Calculated properties

formula	symmetry	system	method	average Mössbauer isomer shift (IS) referenced to iridium metal [mm/s]
BaIr2Zn	R3m	193Ir Mössbauer spectrum	r²SCAN	1.25
Ca3Ir6P5	Pmmn	193Ir Mössbauer spectrum	r²SCAN	-0.30
Ir5MnNb2	Amm2	Ir-193 Moessbauer spectrometry	r²SCAN	0.73
Ir5MoZr6	Cmmm	Ir-193 Moessbauer spectrometry	r²SCAN	1.54
CuIr5S8	F-43m	193Ir Mössbauer spectrum	r²SCAN	-0.50
HfIr6Nb	P4/mmm	Ir-193 Moessbauer spectrometry	r²SCAN	0.57
MnIr3	I4/mmm	193Ir Mössbauer spectrum	r²SCAN	0.38
Ir8Y3Zn	R3m	Ir-193 Moessbauer spectrometry	r²SCAN	1.00
Ga8Ir3Lu3	Immm	Ir-193 Moessbauer spectrometry	r²SCAN	-0.26
Nb4Ir5Al	P4/mmm	193Ir Mössbauer spectrum	r²SCAN	0.86
Ir6PuSi4	P-6m2	Ir-193 Moessbauer spectrometry	r²SCAN	-0.52
As3Ir6SiSr	P-6m2	Ir-193 Moessbauer spectrometry	r²SCAN	-1.31
CoIr6Pt	C2/m	193Ir Mössbauer spectrum	r²SCAN	0.10
Cr2Ir4Rh3	C2/m	Ir-193 Moessbauer spectrometry	r²SCAN	0.79
Ir3Nb2Ti	Cmmm	Ir-193 Moessbauer spectrometry	r²SCAN	1.18
IrTe2	C2	193Ir Mössbauer spectrum	r²SCAN+rVV10	-0.42